Simulation summary

[TASK] Ga2VO4 (#74): TASK-calculated energy separation between the lowest direct gap and the fundamental gap = 0.15 eV